Simulation summary

## reaction Ir(C2H4)2(Cp)* → Ir(C2H4)2* + (Cp)* on Ir(100)
rev-vdW-DF2 results
remark: DFT didn't follow the whole path
Ir-C distance in the transition state (breaking bond): 2.59 Å
magnitude of the transition state's imaginary frequency (rigid slab): 36 cm-1
net Bader charge on the adsorbate in the transition state: 0.12 e
zero-point correction to the forward barrier: -0.03 eV